{"compound": "Co2TiSi2", "space_group": "I4/mmm", "method": "HSE06", "lowest optical phonon at the zone centre (negative if imaginary) [cm⁻¹]": 171.5}
{"compound": "WMoRu5Cu", "space_group": "Amm2", "method": "HSE06", "remark": "doubtful: it includes the strain energy of another functional's geometry", "energy of formation [eV/atom]": 0.01}
{"compound": "Pb5SSe2Te2", "space_group": "I4mm", "method": "HSE06", "calculated band gap [eV]": 0.91}
{"compound": "Nb5Ru", "space_group": "P4/mmm", "method": "r2SCAN", "lowest optical phonon at the zone centre (negative if imaginary) [cm⁻¹]": 78.88}